r2SCAN gives Mo3NbS7Se (No. 156) (at 8 gigapascals) an average DOS within approximately ±0.4 eV of the Fermi level of 0.187 states/eV per atom.
rev-vdW-DF2 predicts that Pt3TaSSe7 (No. 156) has an average DOS within approximately ±0.4 eV of the Fermi level of 0.321 states/eV per atom.
PBEsol predicts that β-Ag2Te (remark: doubtful) has an average DOS within approximately ±0.4 eV of the Fermi level of 0.088 states/eV per atom.
PBE predicts that NbWCN (Pmm2) has an average DOS within approximately ±0.4 eV of the Fermi level of 0.127 states/eV per atom.